DFT results

- Ti$_{2}$BiNaO$_{6}$ (space group P4mm), +1.5% biaxial strain in the (001) plane: PW91 (remark: doubtful) electron band mass 0.86 m_e
- PdBa$_{4}$O$_{6}$ (space group R$\bar{3}$c), +2.4% biaxial strain in the (10-10) plane: LAK (remark: doubtful) electron band mass 2.33 m_e
- LaBiAl2O6 (space group R32): GGA-PBEsol electron band mass 0.32 m_e
- Li2TaNbO6 (space group C2), +1.5% uniaxial strain along [010]: revPBE (remark: doubtful) electron band mass 3.78 m_e
- BiOBr (space group P4/nmm), on the lattice of BiOCl: PBE+D3(BJ) electron band mass 0.47 m_e
- NbLuO$_{4}$ (space group P2$_{1}$): r²SCAN electron band mass 2.06 m_e
- Sc2GaAl3N6 (space group Cm), -1% biaxial strain in the (100) plane: GGA-PBE (remark: doubtful) electron band mass 0.34 m_e
- Sc2Al3In3O12 (space group R3): LAK electron band mass 0.38 m_e
- ordered Ge$_{0.3125}$Si$_{0.6875}$ (space group Pm), -0.5% biaxial strain in the (001) plane: PBE+rVV10L electron band mass 0.27 m_e
- tetragonal ZrO$_{2}$, +2% uniaxial strain along [110]: LDA electron band mass 0.74 m_e
- ordered Ge$_{2.5}$Si$_{0.5}$N$_{4}$ (space group I$\bar{4}$), -2.4% biaxial strain in the (001) plane: GGA-PBEsol electron band mass 0.26 m_e
- Zn$_{2}$Cd$_{3}$Mg$_{3}$S$_{8}$ (space group C2/m), at 3 GPa: vdW-DF-cx (remark: doubtful) electron band mass 0.26 m_e
- SnNa$_{2}$As$_{2}$ (space group Ibam): SCAN electron band mass 0.53 m_e
- NbTaSe$_{5}$ (space group Pmn2$_{1}$): MS2 electron band mass 0.78 m_e
- Zn$_{5}$Mg$_{3}$S$_{4}$Se$_{4}$ (space group Pm), +1.5% uniaxial strain along [010]: GGA-PBEsol electron band mass 0.16 m_e
- Si3C5 (space group P-43m): LDA electron band mass 0.57 m_e